{"formula": "amorphous Ga-Zn oxide (Ga:Zn = 2:1)", "case": "O atom (bonded to 3 Ga; 3.34 Å from the defect) at an O vacancy holding one H (charge -1; as H on metal; the missing O was bonded to 2 Ga and 2 Zn; nearest metals Ga at 1.6 Å, Ga at 2.1 Å, Zn at 2.4 Å, Zn at 3.3 Å and Zn at 3.4 Å)", "xc": "LAK on r2SCAN geometries", "remark": "such values missed their lab check; a learned potential made the glass; metals trap two of the electrons; includes a lasting rearrangement of the glass", "oxygen-17 quadrupolar coupling C_Q [MHz]": 4.38}
{"formula": "amorphous In-Ga-Zn-O (In:Ga:Zn = 2:1:3)", "case": "O atom (bonded to 3 In and 1 Zn; 3.86 Å from the defect) at interstitial H (charge -1; as H on metal; nearest metals Zn at 1.9 Å, In at 1.9 Å, Zn at 2.1 Å, Zn at 2.2 Å and In at 3.4 Å)", "xc": "LAK on r2SCAN geometries", "remark": "such values missed their lab check; a learned potential made the glass; usually not the lowest form at this charge; includes a lasting rearrangement of the glass", "oxygen-17 quadrupolar coupling C_Q [MHz]": 2.44}
{"formula": "amorphous indium-gallium oxide (2:1 In:Ga)", "case": "O atom (bonded to 4 In at 2.15 to 2.36 Å), defect-free, quenched sample 4", "xc": "LAK on r2SCAN geometries", "remark": "such values missed their lab check; a learned potential made the glass", "oxygen-17 quadrupolar coupling C_Q [MHz]": 2.52}
{"formula": "amorphous indium-zinc oxide (2:1 In:Zn)", "case": "O atom (bonded to 3 In and 1 Zn; 2.78 Å from the defect) at an O vacancy with one H 3.3 Å away (charge -1; as H on metal; the missing O was bonded to 3 In and 1 Zn; the metals nearest to the vacant site are In at 1.8 Å, In at 1.9 Å, In at 2.0 Å, In at 3.4 Å and In at 3.5 Å)", "xc": "LAK on r2SCAN geometries", "remark": "such values missed their lab check; a learned potential made the glass; metals trap two of the electrons, and in HSE06 such forms are almost never as stable as charge +1", "oxygen-17 quadrupolar coupling C_Q [MHz]": 1.31}
{"formula": "amorphous In-Ga-Zn-O (In:Ga:Zn = 2:3:1)", "case": "O atom (bonded to 1 In and 2 Ga; 2.74 Å from the defect) (the higher in coupling of 2 such) at interstitial H (charge -1; as H on metal; nearest metals In at 1.9 Å, In at 2.0 Å, Ga at 3.0 Å, Ga at 3.2 Å and In at 3.4 Å)", "xc": "HSE06 on r2SCAN geometries", "remark": "such values missed their lab check; a learned potential made the glass; the structure isn't a minimum in HSE06; usually not the lowest form at this charge", "oxygen-17 quadrupolar coupling C_Q [MHz]": 5.66}
{"formula": "amorphous In-Ga-Zn-O (In:Ga:Zn = 10:1:1)", "case": "O atom (bonded to 4 In; 2.89 Å from the defect) at an O vacancy (charge 0; the missing O was bonded to 2 In and 1 Ga; nearest metals Ga at 1.5 Å, In at 1.6 Å, In at 2.3 Å, In at 3.2 Å and In at 3.5 Å)", "xc": "LAK on r2SCAN geometries", "remark": "such values missed their lab check; a learned potential made the glass", "oxygen-17 quadrupolar coupling C_Q [MHz]": -1.92}
{"formula": "amorphous In-Ga-Zn-O (In:Ga:Zn = 1:2:1)", "case": "O atom (bonded to 1 In, 2 Ga and 1 Zn; 2.97 Å from the defect) at an O vacancy (charge +2; the missing O was bonded to 1 In, 1 Ga and 1 Zn; nearest metals Zn at 2.4 Å, Ga at 2.8 Å, In at 2.9 Å, Ga at 3.1 Å and Ga at 3.2 Å)", "xc": "DFT-r2SCAN", "remark": "such values missed their lab check; a learned potential made the glass; the sign means little, as η is near 1", "oxygen-17 quadrupolar coupling C_Q [MHz]": -2.56, "quadrupolar asymmetry parameter ηQ": 0.96}
{"formula": "amorphous Ga-Zn oxide (Ga:Zn = 1:1)", "case": "O atom (bonded to 1 Ga and 2 Zn at 1.83 to 1.93 Å), defect-free, quenched sample 7", "xc": "r2SCAN with semicore states", "remark": "such values missed their lab check; a learned potential made the glass", "oxygen-17 quadrupolar coupling C_Q [MHz]": 5.99}
{"formula": "amorphous In-Zn oxide (In:Zn = 1:1)", "case": "O atom (bonded to 1 In and 3 Zn; 3.48 Å from the defect) at an O vacancy (charge +2; the missing O was bonded to 2 In and 2 Zn; nearest metals In at 2.4 Å, In at 2.7 Å, Zn at 2.7 Å, Zn at 2.7 Å and Zn at 2.7 Å)", "xc": "DFT-r2SCAN", "remark": "such values missed their lab check; a learned potential made the glass; the sign means little, as η is near 1", "oxygen-17 quadrupolar coupling C_Q [MHz]": 3.35, "quadrupolar asymmetry parameter ηQ": 0.92}
{"formula": "amorphous In-Ga-Zn-O (In:Ga:Zn = 1:4:1)", "case": "O atom (bonded to 3 Ga and 1 Zn; to 3 Ga without the defect; 3.18 Å from the defect) at an O vacancy holding one H (charge +1; as H on metal; the missing O was bonded to 1 In, 1 Ga and 1 Zn; nearest metals Ga at 1.9 Å, In at 2.1 Å, Zn at 2.2 Å, Ga at 3.5 Å and Zn at 3.6 Å)", "xc": "HSE06 on r2SCAN geometries", "remark": "such values missed their lab check; a learned potential made the glass; the sign means little, as η is near 1", "oxygen-17 quadrupolar coupling C_Q [MHz]": -2.13}
{"formula": "amorphous indium-gallium oxide (1:5 In:Ga)", "case": "O atom (bonded to 3 Ga at 1.88 to 1.92 Å), defect-free, quenched sample 4", "xc": "r2SCAN with semicore states", "remark": "such values missed their lab check; a learned potential made the glass", "oxygen-17 quadrupolar coupling C_Q [MHz]": 5.46}
{"formula": "amorphous In-Ga-Zn-O (In:Ga:Zn = 5:1:3)", "case": "O atom (bonded to 1 In, 2 Ga and 1 Zn at 1.90 to 2.25 Å), defect-free, quenched sample 6", "xc": "r2SCAN with semicore states", "remark": "such values missed their lab check; a learned potential made the glass", "oxygen-17 quadrupolar coupling C_Q [MHz]": 1.61}
{"formula": "a-In2O3", "case": "O atom (bonded to 4 In at 2.22 to 2.32 Å), defect-free, quenched sample 5", "xc": "LAK on r2SCAN geometries", "remark": "such values missed their lab check; a learned potential made the glass; the sign means little, as η is near 1", "oxygen-17 quadrupolar coupling C_Q [MHz]": 2.08}
{"formula": "a-InGaZnO4 obtained at a quenching rate of 270 K ps⁻¹", "case": "O atom (bonded to 1 Ga and 3 Zn; 3.16 Å from the defect) at interstitial H (charge +1; as a hydroxyl; nearest metals Zn at 2.3 Å, Zn at 2.6 Å, In at 2.7 Å, Ga at 2.7 Å and Zn at 2.7 Å)", "xc": "DFT-r2SCAN", "remark": "such values missed their lab check; a learned potential made the glass", "oxygen-17 quadrupolar coupling C_Q [MHz]": -2.36, "quadrupolar asymmetry parameter ηQ": 0.30}
{"formula": "amorphous In-Ga-Zn oxide (In:Ga:Zn = 4:1:1)", "case": "O atom (bonded to 3 In and 1 Zn; 3.44 Å from the defect) at an O vacancy holding two H (charge +2; as one H on metal and a hydroxyl; the missing O was bonded to 3 In; nearest metals In at 2.1 Å, In at 2.1 Å, In at 2.2 Å, In at 3.0 Å and In at 3.5 Å)", "xc": "LAK on r2SCAN geometries", "remark": "such values missed their lab check; a learned potential made the glass; the structure isn't a minimum in HSE06", "oxygen-17 quadrupolar coupling C_Q [MHz]": -2.83}
{"formula": "amorphous indium-gallium oxide (1:2 In:Ga)", "case": "O atom (bonded to 3 Ga; 3.73 Å from the defect) at interstitial H (charge -1; as a hydroxyl; nearest metals Ga at 2.5 Å, Ga at 2.6 Å, In at 2.6 Å, Ga at 2.8 Å and In at 2.8 Å)", "xc": "HSE06 on r2SCAN geometries", "remark": "such values missed their lab check; a learned potential made the glass; metals trap two of the electrons, and in HSE06 such forms are almost never as stable as charge +1; includes a lasting rearrangement of the glass", "oxygen-17 quadrupolar coupling C_Q [MHz]": 4.98}
{"formula": "amorphous indium-zinc oxide (1:5 In:Zn)", "case": "O atom (bonded to 2 In and 2 Zn; 2.83 Å from the defect) at interstitial H (charge +1; as a hydroxyl; nearest metals Zn at 2.4 Å, Zn at 2.5 Å, Zn at 2.5 Å, Zn at 2.6 Å and Zn at 2.6 Å)", "xc": "DFT-r2SCAN", "remark": "such values missed their lab check; a learned potential made the glass; includes a lasting rearrangement of the glass", "oxygen-17 quadrupolar coupling C_Q [MHz]": 3.76, "quadrupolar asymmetry parameter ηQ": 0.12}
{"formula": "amorphous In-Ga oxide (In:Ga = 1:1)", "case": "O atom (bonded to 1 In and 2 Ga; 3.89 Å from the defect) at interstitial H (charge -1; as H on metal; nearest metals In at 1.8 Å, In at 2.2 Å, In at 2.5 Å, Ga at 3.0 Å and Ga at 3.2 Å)", "xc": "HSE06 on r2SCAN geometries", "remark": "such values missed their lab check; a learned potential made the glass; usually not the lowest form at this charge", "oxygen-17 quadrupolar coupling C_Q [MHz]": 6.12}
{"formula": "amorphous In-Ga-Zn-O (In:Ga:Zn = 1:3:6)", "case": "O atom (bonded to 1 In and 3 Zn; 2.98 Å from the defect) at an O vacancy with one H 2.3 Å away (charge -1; as H on metal; the missing O was bonded to 1 Ga and 3 Zn; the metals nearest to the vacant site are Ga at 1.5 Å, Zn at 1.7 Å, Zn at 1.7 Å, Zn at 2.6 Å and In at 3.4 Å)", "xc": "LAK on r2SCAN geometries", "remark": "such values missed their lab check; a learned potential made the glass; metals trap two of the electrons, and in HSE06 such forms are almost never as stable as charge +1", "oxygen-17 quadrupolar coupling C_Q [MHz]": 1.23}
{"formula": "amorphous In-Ga-Zn-O (In:Ga:Zn = 3:1:2)", "case": "O atom (bonded to 3 In and 1 Zn; 3.95 Å from the defect) at interstitial H (charge -1; as a hydroxyl; nearest metals Ga at 2.3 Å, In at 2.6 Å, In at 2.8 Å, In at 2.8 Å and Ga at 3.0 Å)", "xc": "LAK on r2SCAN geometries", "remark": "such values missed their lab check; a learned potential made the glass; it may ionize in a larger cell; metals trap two of the electrons, and in HSE06 such forms are almost never as stable as charge +1", "oxygen-17 quadrupolar coupling C_Q [MHz]": -3.23}
{"formula": "amorphous indium-zinc oxide (1:2 In:Zn)", "case": "O atom (bonded to 4 Zn; to 1 In and 3 Zn without the defect; 3.32 Å from the defect) at an O vacancy with one H 3.9 Å away (charge -1; as H on metal; the missing O was bonded to 1 In and 3 Zn; the metals nearest to the vacant site are In at 1.7 Å, Zn at 1.8 Å, In at 2.4 Å, In at 2.5 Å and Zn at 3.2 Å)", "xc": "HSE06 on r2SCAN geometries", "remark": "such values missed their lab check; a learned potential made the glass; it may ionize in a larger cell; metals trap two of the electrons, and in HSE06 such forms are almost never as stable as charge +1; includes a lasting rearrangement of the glass", "oxygen-17 quadrupolar coupling C_Q [MHz]": -1.26}
{"formula": "amorphous In-Ga-Zn oxide (In:Ga:Zn = 3:1:1)", "case": "O atom (bonded to 3 In and 1 Zn at 2.04 to 2.16 Å), defect-free, quenched sample 7", "xc": "LAK on r2SCAN geometries", "remark": "such values missed their lab check; a learned potential made the glass", "oxygen-17 quadrupolar coupling C_Q [MHz]": 2.58}
{"formula": "a-Ga2O3", "case": "O atom (bonded to 4 Ga; 3.63 Å from the defect) at an O vacancy (charge 0; the missing O was bonded to 3 Ga; nearest metals Ga at 1.7 Å, Ga at 1.7 Å, Ga at 2.1 Å, Ga at 3.1 Å and Ga at 3.2 Å)", "xc": "HSE06 on r2SCAN geometries", "remark": "such values missed their lab check; a learned potential made the glass; the sign means little, as η is near 1", "oxygen-17 quadrupolar coupling C_Q [MHz]": -2.38}
{"formula": "amorphous Ga-Zn oxide (Ga:Zn = 1:2)", "case": "O atom (bonded to 1 Ga and 3 Zn at 1.90 to 2.23 Å), defect-free, quenched sample 6", "xc": "r2SCAN with semicore states", "remark": "such values missed their lab check; a learned potential made the glass", "oxygen-17 quadrupolar coupling C_Q [MHz]": -2.33}